DFT results

At the r²SCAN+rVV10 level, tricarbonyl(trimethylenemethane)ruthenium adsorbed on a full inhibitor layer of butyl(dimethylamino)dimethylsilane (bound by SiMe2(nBu)(NMe2) + H* → SiC6H15* + C2H7N; 2.1 per nm²) on amorphous SiO2 with 4.1 OH/nm² (surface cell area 1.45 nm²) (remark: one patch of a glass that a learned potential made; the slab has a lower form) shows a d(C_mol···H_inh), shortest of 2.71 Å, a Δz of the precursor's Ru from the undisturbed layer's top heavy atom, positive above it of 1.2 Å and a net molecular charge in the adsorbed state (Bader partitioning) of -0.01 e.

According to RPBE//r²SCAN+rVV10, the reaction Cl* + SiMe3* → SiMe3Cl (ligand's removal by a reducing agent's fragment; following SiMe3Cl → SiMe3* + Cl*; the grafted Si is bonded to one Ir of the surface) on pristine Ir(111) surface (1.02 nm² supercell) (remark: not checked against measurements) has a reaction barrier of 1.14 eV and a backward barrier from the adsorbed products of 1.07 eV.

At the HISS level, the Co(Hf) defect in baddeleyite-type hafnium oxide (M_tot = 5 μ_B at q = 0, M_tot = 4 μ_B at q = -1) (remark: the same atoms are lower as another defect; such values missed their lab check) shows a vertical emission energy for radiative electron capture at charge state 0 of 3.72 eV and a vertical photoionisation energy for electron release from charge state -1 of 6.57 eV.

At the CCSD(T)//ωB97X-D3(BJ) level, cleavage of the Ge(OH)–OH bond in gas-phase Ge(OH)2 (remark: not checked against measurements) shows a BDE at 0 K of 4.57 eV.